## Ti$_{3}$Ni$_{4}$Sb$_{4}$ (space group I$\bar{4}$2m, No. 121)
DFT-r2SCAN results
distance to the next valence band: 0.00 eV

## YZr$_{3}$ (space group P6$_{3}$/mmc, No. 194)
DFT-r2SCAN results
resistivity times mean free path along worst axis: 44.8 ×10⁻¹⁶ Ω m²